Simulation summary

[ωB97M-V//ωB97X-D3(BJ)] pre-reaction complex of the gas-phase ligand exchange Ga(CH3)3 + AlH(CH3)2 → GaH(CH3)2 + Al(CH3)3, singlet (remark: not checked against measurements): relative enthalpy at 298 K (vs. separated reactants) = -60.0 kJ mol⁻¹
[PW6B95-D3(BJ)//ωB97X-D3(BJ)] intermediate in the gas-phase ligand metathesis NbI5 + Al(CH3)3 → Nb(CH3)I4 + Al(CH3)2I, singlet, with both the old and the new bonds (remark: not checked against measurements): relative enthalpy at 298 K (vs. separated reactants) = -67.8 kJ mol⁻¹
[ωB97M-V//ωB97X-D3(BJ)] encounter complex of SiH2I2 and SiH2 preceding the gas-phase insertion that yields SiH3SiHI2, singlet (remark: not checked against measurements): relative enthalpy at 298 K (vs. separated reactants) = -46.0 kJ mol⁻¹
[r2SCAN-D4//ωB97X-D3(BJ)] reactant complex of the gas-phase reaction HF + Si(OH)3(Si(OH)3) → SiH(OH)3 + SiF(OH)3, singlet; second reactant: a molecular model of an oxygen vacancy, which is an Si-Si bond; surface modeled: silica (remark: not checked against measurements): relative enthalpy at 298 K (vs. separated reactants) = -52.4 kJ mol⁻¹
[r2SCAN-D4//ωB97X-D3(BJ)] the product complex of the gas-phase reaction Al(CH3CH(CH3)O)(CH3)2 + HOSiH2OSiH2OH → Al(OSiH2OSiH2OH)(CH3)2 + CH3CH(CH3)OH, singlet; second reactant: a molecular model of a pair of neighbouring silanols; surface modeled: silica (remark: not checked against measurements): relative enthalpy at 298 K (vs. separated reactants) = -163.0 kJ mol⁻¹
[ωB97M-V//ωB97X-D3(BJ)] reactant complex of the gas-phase protolysis Ru(EtCp)2 + HCOOH → Ru(EtCp)(HCOO) + EtCpH, singlet; EtCpH: 1-ethylcyclopentadiene (remark: not checked against measurements): relative enthalpy at 298 K (vs. separated reactants) = -32.4 kJ mol⁻¹
[PW6B95-D3(BJ)//ωB97X-D3(BJ)] the product complex of the gas-phase ligand exchange Cu(Me-amd) + Si2H6 → CuH + CH3NC(CH3)N(CH3)SiH2SiH3, singlet; Me-amd: N,N'-dimethylacetamidinate (remark: not checked against measurements): relative enthalpy at 298 K (vs. separated reactants) = -142.9 kJ mol⁻¹
[ωB97M-V//ωB97X-D3(BJ)] pre-reactive complex of WOCl4 and NH3 in their gas-phase addition to form W(NH2)(OH)Cl4, singlet (remark: not checked against measurements): relative enthalpy at 298 K (vs. separated reactants) = -69.7 kJ mol⁻¹
[PBE0-D3(BJ)//ωB97X-D3(BJ)] reactant complex of the gas-phase oxidative addition Rh(acac)(CO) + SiH2Cl2 → RhH(SiHCl2)(acac)(CO), singlet; acac: acetylacetonate (remark: not checked against measurements): relative enthalpy at 298 K (vs. separated reactants) = -85.4 kJ mol⁻¹
[PW6B95-D3(BJ)//ωB97X-D3(BJ)] product complex (PC) for the ligand exchange TiF4(g) + AlCl3(g) → TiClF3(g) + AlCl2F(g), singlet (remark: not checked against measurements): relative enthalpy at 298 K (vs. separated reactants) = -109.6 kJ mol⁻¹
[r2SCAN-D4//ωB97X-D3(BJ)] reactant complex for gas-phase oxidative addition of N2H4 to CuCl to give Cu(NH2)2Cl, singlet (remark: not checked against measurements): relative enthalpy at 298 K (vs. separated reactants) = -182.1 kJ mol⁻¹
[PBE0-D3(BJ)//ωB97X-D3(BJ)] reactant complex of the gas-phase reaction Ru(chd)(CO)2 + HOSiH2OSiH2OH → RuH(OSiH2OSiH2OH)(chd)(CO)2, singlet; second reactant: a molecular model of a pair of neighbouring silanols; surface modeled: silica; chd: 1,3-cyclohexadiene (remark: not checked against measurements): relative enthalpy at 298 K (vs. separated reactants) = -125.9 kJ mol⁻¹
[r2SCAN-D4//ωB97X-D3(BJ)] reactant complex of the gas-phase abstraction Ni(dmap)2 + H → Ni(CH3N(CH3)CH2CH(CH2)O)(dmap) + H2, doublet; dmap: 1-dimethylamino-2-propoxide (remark: not checked against measurements): relative enthalpy at 298 K (vs. separated reactants) = -109.8 kJ mol⁻¹
[ωB97M-V//ωB97X-D3(BJ)] intermediate in the gas-phase ligand metathesis TaI5 + AlH(CH3)2 → TaHI4 + Al(CH3)2I, singlet, with both the old and the new bonds (remark: not checked against measurements): relative enthalpy at 298 K (vs. separated reactants) = -140.8 kJ mol⁻¹
[ωB97M-V//ωB97X-D3(BJ)] pre-reaction complex of the gas-phase reaction MoOF4 + Si(OH)(CH3)(OSiH3)2 → Mo(OSi(CH3)(OSiH3)2)(OH)F4, singlet; second reactant: a molecular model of a silanol beside a methyl; surface modeled: a low-k organosilicate (remark: not checked against measurements): relative enthalpy at 298 K (vs. separated reactants) = -78.2 kJ mol⁻¹
[r2SCAN-D4//ωB97X-D3(BJ)] pre-reactive complex of the abstraction GaF3 + SiH3 → GaF2 + SiH3F in the gas phase, doublet (remark: not checked against measurements): relative enthalpy at 298 K (vs. separated reactants) = -57.3 kJ mol⁻¹